Simulation summary

AsCoLi [P-62m, #189] | r2SCAN meta-GGA | formation enthalpy: -0.37 eV per atom